| Crystal | Space group | Method | Result |
|---|---|---|---|
| Gd₂Ru₅B₄ | No. 69 | r2SCAN | volumetric mass density 9.46 g cm⁻³; energy above the lowest-energy combination of other phases 20 meV atom⁻¹; cohesive energy per atom 6.36 eV atom⁻¹; DOS at the Fermi level 0.57 per eV per atom |
| BaSrO2 | R-3m | r2SCAN | magnetic moment 0.00 μ_B/atom |